Computed values

a fit to the RPA's screening (on r2SCAN's bands) predicts that orthorhombic ZrGe$_2$O$_6$ (space group Pbcn) has an inverse screening radius of 1.49 Å⁻¹.

a fit to the RPA's screening (on r2SCAN's bands) predicts that monoclinic Ba$_2$Y$_2$Zn$_8$O$_{13}$ (space group Cm) has an inverse screening radius of 1.37 Å⁻¹.

a fit to the RPA's screening (on r2SCAN's bands) gives monoclinic ZrSi$_2$O$_6$ (space group C2/c) an inverse screening radius of 1.37 Å⁻¹.

a fit to the RPA's screening (on r2SCAN's bands) gives tetragonal Bi$_2$O$_2$Se (space group I4/mmm) an inverse screening radius of 1.29 Å⁻¹.

a fit to the RPA's screening (on r2SCAN's bands) predicts that monoclinic C$_2$SO$_4$F$_4$ (space group P2$_1$/c) has an inverse screening radius of 1.41 Å⁻¹.

a fit to the RPA's screening (on r2SCAN's bands) predicts that monoclinic ordered Sc$_2$Se$_{0.5}$S$_{2.5}$ (space group C2/m) has an inverse screening radius of 1.27 Å⁻¹.

a fit to the RPA's screening (on r2SCAN's bands) predicts that stannite-type Cu2ZnGeS4 has an inverse screening radius of 1.28 Å⁻¹.

a fit to the RPA's screening (on r2SCAN's bands) predicts that schiavinatoite (NbBO$_4$) has an inverse screening radius of 1.50 Å⁻¹.

a fit to the RPA's screening (on r2SCAN's bands) gives monoclinic LaIn$_3$S$_6$ (space group P2$_1$/m) an inverse screening radius of 1.28 Å⁻¹.

a fit to the RPA's screening (on r2SCAN's bands) predicts that tetragonal AgHg$_2$AlSe$_4$ (space group I$\bar{4}$2m) has an inverse screening radius of 1.18 Å⁻¹.

a fit to the RPA's screening (on r2SCAN's bands) gives tetradymite-type Sb$_2$Te$_2$Se (space group R$\bar{3}$m) an inverse screening radius of 1.17 Å⁻¹.

a fit to the RPA's screening (on r2SCAN's bands) predicts that high-temperature clinoenstatite (MgSiO3) (space group C2/c) has an inverse screening radius of 1.43 Å⁻¹.

a fit to the RPA's screening (on r2SCAN's bands) gives Rb2Ga2B2P4O16(OH)2 (space group P-1) an inverse screening radius of 1.43 Å⁻¹.

a fit to the RPA's screening (on r2SCAN's bands) gives orthorhombic Ag$_2$HgSiO$_4$ (space group Pmn2$_1$) an inverse screening radius of 1.36 Å⁻¹.

a fit to the RPA's screening (on r2SCAN's bands) predicts that spinel MgIn$_2$S$_4$ has an inverse screening radius of 1.25 Å⁻¹.

a fit to the RPA's screening (on r2SCAN's bands) gives monoclinic AgCdGaTe$_3$ (space group Cm) an inverse screening radius of 1.14 Å⁻¹.